Computed values

HSE predicts that the HgCs2ClBr3(1 0 0) surface (Immm) (13.6 Å thick) has a mean distance to the closest neighbouring atom of 2.979 Å, a distance between the top and bottom atomic planes of the slab of 11.55 Å and a min. internuclear distance of 2.629 Å.
r²SCAN predicts that GaZn5Ca6 (C2/m) has a cell length a of 5.129 Å, a unit cell dimension b of 15.40 Å and a cell length c of 7.394 Å.
GGA-PBEsol predicts that the (001) surface of ScAu3 (Pmmn) (10.0 Å film) has a surface formation energy of 1.22 J/m².
r²SCAN predicts that Y5La3S8 (R-3m) has a cell length a of 7.975 Å and a cell length c of 19.80 Å.
GGA-PBEsol gives aluminum on the cobalt site in C15 Co2Yb (1 of 16 replaced) a spin polarization near the Fermi level of -54.28 % and a maximum spin magnetic moment on a single atom of 1.322 Bohr magnetons.
r²SCAN gives Hf2SiGeO8 (I-4m2) a volume per atom of 11.1 Å³ per atom.
GGA-PBEsol predicts that a neutral tantalum antisite on the lithium site in Ta4BaLi3O12 (Im-3) (40-atom host supercell) has an average DOS within approximately ±0.4 eV of the Fermi level of 0.309 states/eV per atom.
GGA-PBEsol predicts that the Zn2Cu4Y(1 0 1) surface (I4/mmm) (11.6 Å thick) has an average DOS within approximately ±0.2 eV of the Fermi level of 0.508 states/eV per atom.
PET-OMat-S (machine-learned potential) gives Al2Ga5N7 (Imm2) a heat of formation of -0.78 eV per atom.
PBEsol+D3(BJ) predicts that La4H3FCl8 (Imm2) (remark: doubtful: it includes the strain energy of another functional's geometry) has a heat of formation of -2.34 eV per atom.
SevenNet-0 (machine-learned potential) predicts that Cu4Ag3LiBa4As8 (I-42m) has a Voigt–Reuss–Hill shear modulus of 19.92 GPa, a VRH Young's modulus of 54.11 GPa, a highest Gamma-point phonon wavenumber of the calculated cell of 285.7 cm-1, an E_mix (ref. BaAgCuAs2 and BaLiCuAs2, both P4/nmm) of -2.642 meV per atom, a Voigt-Reuss-Hill Poisson ratio ν_VRH of 0.358 and a longitudinal sound speed in the polycrystalline material of 3.687 km s⁻¹.
GGA-PBEsol predicts that In6NP2As3 (P1) has a calculated HOMO-LUMO gap of 0.000 eV.
HSE predicts that the AuNiY(0 0 1) surface (P2_1/c) (13.7 Å thick) has an electron work function of 3.75 eV.
AM05 predicts that hafnium on the tantalum site in MoW6Ta (P4/mmm) (1 of 4 replaced) has an average DOS within approximately ±0.4 eV of the Fermi level of 0.420 states/eV per atom.
DFT-LDA predicts that the neutral hydrogen interstitial in Ga2Cu3Sc (P6_3/mmc) (36-atom simulation cell, with respect to the elemental phases) (remark: doubtful: it includes the strain energy of another functional's geometry) has a formation enthalpy of -0.64 eV.
GAM predicts that Y2La2Ge2O (I4/mmm) has an average DOS within approximately ±0.4 eV of the Fermi level of 0.971 states/eV per atom.
GGA-PBEsol gives the (100) surface of AuCu5 (Cmmm) (7.3 Å film) (remark: doubtful: the k-mesh, or the interpolation on it, may be too coarse) an electron work function of 4.79 eV.
r²SCAN gives the GaPd2Sr(10-10) surface (P6_3/mmc) (7.5 Å thick) a surface formation energy of 1.18 J/m².
MACE-MPA-0 (machine-learned potential) gives the neutral titanium vacancy (next to 1 Al, 12 Mn and 3 Ti) in AlMn8Ti3 (P3m1) (36-atom simulation cell, with respect to the elemental phases) a formation enthalpy of 3.91 eV.
r²SCAN+rVV10 predicts that a (0 0 1)-oriented surface of CrBr2 (chromous bromide) (P4_2/mnm) (9.4 Å thick) has a conduction band minimum below the vacuum level of 4.80 eV.
HSE predicts that the (001) surface of CaLaSe2 (I41/amd) (17.8 Å film) (remark: doubtful) has an electron work function of 2.18 eV.
GGA-PBEsol gives the Al6CoGe2(10-10) surface (P-62m) (11.5 Å thick) a surface formation energy of 0.92 J/m².
r²SCAN+SOC predicts that iridium on the palladium site (10-fold site) in Pd2Co2Ti3As4 (Pm) (1 of 6 replaced) has an average DOS within approximately ±0.4 eV of the Fermi level of 0.645 states/eV per atom.
rVV10 predicts that an ultrathin sheet of GeP (germanium monophosphide) (R3m) (2-layer-thick film) (remark: doubtful) has a conduction band minimum below the vacuum level of 4.80 eV.